First-principles data

When ZrTiSe$_4$ (P2/m, No. 10) is calculated with rev-vdW-DF2, the computed energy gap is 0.00 eV. When a W substitutional on Ta ($\mathrm{W_{Ta}}$) (site 1 of 2) in Ta$_4$SnC$_2$As (P$\bar{6}$m2, No. 187) (1 in 16) is calculated with rev-vdW-DF2, the D(E) averaged from about 0.4 eV below to about 0.4 eV above E$_F$ is 0.397 states/eV per atom. When a (110) slab of Co$_3$GaAl$_2$ (P4/mmm, No. 123) (8.0 Å film) is calculated with DFT-PBEsol, the work function φ is 4.95 eV. We ran DFT-PBEsol on a (110) slab of Nb$_4$Mn$_5$Al (P4/mmm, No. 123) (4.3 Å film) and found that its magnetization M is 0.64 μB/atom. When LiAgScAlSe$_4$ (I$\bar{4}$, No. 82) is calculated with DFT-r2SCAN, the elastic stiffness c44 is 15.97 GPa, the ω$_{max}$(Γ) of the simulation cell is 353.8 cm^-1, the Voigt-Reuss-Hill Poisson ratio ν$_{VRH}$ is 0.369, the v$_L$ (polycrystal) is 3.838 km/s, the v$_t$ (polycrystal) is 1.751 km/s and the elastic Debye temperature θ$_D$ is 199.8 K. We ran r²SCAN+D3(BJ) on an ultrathin sheet of YBr$_3$ (yttrium(III) bromide) (R$\bar{3}$, No. 148) (3 layers) and found that its cleavage energy E$_{cl}$ is 0.17 J/m2. We ran vdW-DF2 on the (010) surface of TiNb3Ga2 (Cmmm) (13.0 Å film) (remark: doubtful: it includes the strain energy of another functional's geometry) and found that its γ$_{surf}$ is 1.20 J/m2. When Pd8GaTe2 (P-1) is calculated with DFT-HSE06, the computed energy gap is 0.00 eV. We ran DFT-PBEsol on Ti2NiAl3 (P63/mmc) and found that its cell volume per atom is 14.6 Å^3/atom. We ran DFT-r2SCAN on a Pr substitutional on La ($\mathrm{Pr_{La}}$) in LaAuS$_2$ (C2/m, No. 12) (1 in 9) and found that its ΔE$_{sub}$ is 0.38 eV. We ran DFT-PBEsol on a Hf substitutional on Ta ($\mathrm{Hf_{Ta}}$) in TaCoSi (F$\bar{4}$3m, No. 216) (1 in 8) and found that its computed largest gap near E$_F$ is 1.180 eV and its computed electronic gap between occupied and empty levels is 0.000 eV. When a (11$\bar{2}$0) slab of CoPt$_2$Ni (R$\bar{3}$m, No. 166) (5.3 Å film) is calculated with HISS (remark: doubtful: it includes the strain energy of another functional's geometry), the γ$_{surf}$ is 2.01 J/m2. We ran DFT-r2SCAN on Ag$_4$Bi$_2$Sb$_2$TeSe$_7$ (P2/m, No. 10) (far pair) and found that its pairwise interaction energy ΔE$_{int}$ (positive = repulsive) is 0.024 eV. We ran DFT-HSE06 on a (010) slab of Mg$_2$CdHgSe$_4$ (Cm, No. 8) (4.3 Å film) and found that its computed E$_g$ (direct) is 3.052 eV. When LaYScAlO$_6$ (R3, No. 146) is calculated with vdW-DF-cx (remark: doubtful), the m$_e$* is 0.99 m0. We ran DFT-PBEsol on the (11-20) surface of RbCrVCl6 (P312) (9.3 Å film) and found that its magnetization M is 0.67 μB/atom. We ran DFT-PBEsol on neutral F in an interstitial position ($\mathrm{F_{i}}$) in SrCoAsO$_6$ (P312, No. 149) (27-atom cell, from the pure elements) and found that its E$_f$ is -0.93 eV. When a neutral O self-interstitial ($\mathrm{O_{i}}$) in Rb$_2$FeSe$_2$O$_6$ (R$\bar{3}$m, No. 166) (44-atom cell, from the pure elements) is calculated with DFT-PBEsol, the E$_f$ is -0.87 eV. We ran WC on a (010) slab of Ga$_2$AlBAs$_4$ (Cm, No. 8) (9.6 Å film) and found that its electron affinity χ is 4.41 eV. When a neutral vacancy on the Au sublattice ($\mathrm{V_{Au}}$) in La$_4$Pt$_3$Au (Pm$\bar{3}$m, No. 221) (32-atom cell, from the pure elements) is calculated with DFT-HSE06 (remark: doubtful: it includes the strain energy of another functional's geometry), the E$_f$ is 1.03 eV. When a Si substitutional on Te ($\mathrm{Si_{Te}}$) (3-fold site) in rhombohedral antimony(III) telluride (R$\bar{3}$m, No. 166) (4.76% Si) is calculated with r²SCAN+rVV10, the unit cell dimension a is 4.259 Å, the c lattice constant is 30.66 Å, the mean distance between the dopant and its 3 nearest neighbours is 2.712 Å and the per-atom volume change ΔV/V$_0$ is -2.551 %. When a neutral Ag vacancy (site 4 of 4) in Ag7In3 (P-1) (30-atom cell, In-rich) is calculated with DFT-HSE06 (remark: doubtful: it includes the strain energy of another functional's geometry), the E$_f$ is 0.45 eV. When the (001) surface of HfVGe (P4/nmm) (21.6 Å film) is calculated with DFT-HSE06, the work function φ is 2.57 eV. We ran DFT-PBEsol on a Zn substitutional on Cu ($\mathrm{Zn_{Cu}}$) in a sheet of CuC$_4$N$_2$H$_4$Cl$_2$ (1 in 4) (remark: doubtful: two programs disagree under PBEsol) and found that its cell spin magnetic moment is 3 Bohr magnetons and its largest on-site spin moment is 0.537 Bohr magnetons.